First-principles data

| compound | system | functional | remark | quadrupole coupling C_Q of ⁶⁷Zn [MHz] |
|---|---|---|---|---|
| amorphous Ga-Zn-O with Ga:Zn = 1:2 | Zn atom (bonded to 4 O; 2.44 Å from the defect) at an O vacancy holding two H (charge +2; as one H on metal and a hydroxyl; the missing O was bonded to 1 Ga and 3 Zn; nearest metals Ga at 1.7 Å, Zn at 2.1 Å, Zn at 2.3 Å, Zn at 2.9 Å and Ga at 3.4 Å) | HSE06 on r2SCAN geometries | such values missed their lab check; a learned potential made the glass; the sign means little, as η is near 1 | -20.9 |
| amorphous phase of In-Ga-Zn-O with 5:1:6 cation stoichiometry | Zn atom (bonded to 5 O; 3.87 Å from the defect) at interstitial H (charge +1; as a hydroxyl; nearest metals Zn at 2.2 Å, In at 2.5 Å, Zn at 2.5 Å, In at 2.5 Å and In at 2.6 Å) | HSE06 on r2SCAN geometries | such values missed their lab check; a learned potential made the glass; the sign means little, as η is near 1 | -20.2 |
| amorphous Ga-Zn-O with Ga:Zn = 1:5 | Zn atom (bonded to 4 O at 1.92 to 2.07 Å), pristine, quenched model 6 | r2SCAN with semicore states | such values missed their lab check; a learned potential made the glass | -17.7 |
| amorphous In-Zn oxide (In:Zn = 1:1) | Zn atom (bonded to 4 O; 3.54 Å from the defect) at an O vacancy holding one H (charge +1; as H on metal; the missing O was bonded to 1 In and 3 Zn; nearest metals Zn at 2.0 Å, In at 2.2 Å, Zn at 2.3 Å, In at 3.0 Å and Zn at 3.1 Å) | LAK on r2SCAN geometries | such values missed their lab check; a learned potential made the glass; includes a lasting rearrangement of the glass | -31.0 |